Calculated properties

Q: What does TM give for the (100) face of CuAgBaSb2 (space group P4/nmm, tetragonal) (film 7.1 angstroms in thickness) (remark: doubtful: it includes the strain energy of another functional's geometry)?
A: The specific surface energy is 0.8 J/m^2.

Q: What does DFT-LDA give for a Fe-for-Co substitution in CrCoP2 (space group P2_1/m, monoclinic) (25% Fe doping)?
A: The DOS within ~0.4 eV of EF is 0.747 states/eV per atom.

Task: estimate the r2SCAN meta-GGA result for a Hg-for-Au substitution in fluorite-type In2Au (sublattice concentration 1/8).
Answer: substitution energy 0.9 eV

Q: What does HSE06 hybrid DFT give for a (110) film of TiIrO4 (about 9 Å thick ({100} on the underlying tetragonal axes))?
A: The valence band maximum below the vacuum level is 7.3 eV.

Q: What does HSE06 hybrid DFT give for the (10-10) face of Ag3RhCa4 (space group R-3m, rhombohedral) (film 5.8 angstroms in thickness)?
A: The work function is 2.9 eV.

Q: What does r2SCAN meta-GGA give for the (110) face of Ga5PtRh4 (space group P4/mmm, tetragonal) (film 6.2 angstroms in thickness)?
A: The specific surface energy is 1.4 J/m^2.

Q: What does HSE06 hybrid DFT give for the (11-20) face of GaNiPdBa (space group R3m, rhombohedral) (film 6.4 angstroms in thickness)?
A: The DOS within ~0.2 eV of EF is 0.398 states/eV per atom.

Q: What does DFT-LDA give for the (11-20) surface of Ti4NiGaN2 (space group P-6m2) (5.9 Å film)?
A: The computed Eg is 0.0 eV.

Q: What does HSE06 hybrid DFT give for the (001) face of CuZrSi (space group Pnma, orthorhombic) (film 10.8 angstroms in thickness)?
A: The work function is 3.3 eV.

Task: estimate the HSE06 hybrid DFT result for CdAl5Co6Si3 (space group P31m, trigonal) (dopants far apart).
Answer: DOS within ~0.4 eV of EF 0.423 states/eV per atom

Task: estimate the vdW-DF-cx result for the (11-20) face of AlB2-type Ga2Ba (film 13.1 angstroms in thickness).
Answer: DOS within ~0.2 eV of EF 0.793 states/eV per atom

Task: estimate the r2SCAN meta-GGA result for a Mn-for-vanadium substitution in GaVHf (space group I4/mmm, tetragonal) (sublattice concentration 1/10).
Answer: a-axis lattice constant 3.689 Å, c 14.59 Å, mean distance between the dopant and its 8 nearest neighbours 2.552 Å and per-atom volume change ΔV/V0 -0.808 %

Task: estimate the HSE06 hybrid DFT result for a neutral Al-on-Hf antisite in Hf2IrAl3 (space group R-3m) (24-atom cell, from the pure elements) (remark: doubtful: it includes the strain energy of another functional's geometry).
Answer: defect formation enthalpy ΔHf 1.3 eV

Q: What does GGA-PBEsol give for Co8Ti7Lu (space group Fd-3m, cubic) (dopants far apart) (remark: doubtful)?
A: The total spin moment ms of the cell is 10.09 Bohr magnetons.

Task: estimate the DFT-LDA result for the (0001) face of Co3Fe4 (space group R-3m, rhombohedral) (film 17.0 angstroms in thickness) (remark: doubtful: it includes the strain energy of another functional's geometry).
Answer: specific surface energy 3.0 J/m^2

Task: estimate the HSE06 hybrid DFT result for the (010) face of VAgCs2S4 (space group Fddd, orthorhombic) (film 17.4 angstroms in thickness).
Answer: E_vac − E_CBM 3.1 eV

Q: What does r2SCAN meta-GGA give for GaCaLiF6 (space group P312, trigonal)?
A: The computed Eg is 7.7 eV.

Q: What does SCAN+rVV10 give for the neutral H interstitial in KRbI2O6 (space group Pm, monoclinic) (30-atom host supercell)?
A: The total spin moment ms of the cell is 1 Bohr magnetons and the highest spin magnetic moment among all atomic sites is 0.368 Bohr magnetons.

Q: What does r²SCAN+rVV10 give for the (100) face of SnScBa (space group P4/nmm, tetragonal) (film 9.9 angstroms in thickness)?
A: The work function is 3.0 eV.

Task: estimate the r2SCAN meta-GGA result for MnNi14As (space group P4/mmm).
Answer: a-axis lattice constant 4.975 Å and c 7.030 Å

Task: estimate the r2SCAN meta-GGA result for a neutral Pd-site vacancy in Ag4Pd2Ba (space group I4/mmm, tetragonal) (28-atom simulation cell, with respect to the elemental phases).
Answer: defect formation enthalpy ΔHf 1.6 eV

Task: estimate the HSE06 hybrid DFT result for Sn2ZrHfS8 (space group I-4m2, tetragonal).
Answer: computed minimum direct band gap 2.094 eV

Task: estimate the r²SCAN+rVV10 result for a Cl-for-S substitution (site 1 of 2) in Pb4S2SeTe (space group Pm, monoclinic) (sublattice concentration 1/8).
Answer: a-axis lattice constant 4.398 Å, b-axis lattice constant 4.363 Å, c 12.32 Å, mean distance between the dopant and its 6 nearest neighbours 3.191 Å and per-atom volume change ΔV/V0 0.502 %

Q: What does GGA-PBEsol give for the (100) face of AlCuAg (space group I4mm, tetragonal) (film 4.7 angstroms in thickness)?
A: The work function is 4.3 eV.